According to r2SCAN+rVV10, AsCl3 (P212121) has an energy separation ΔE to the next valence band of 0.00 eV.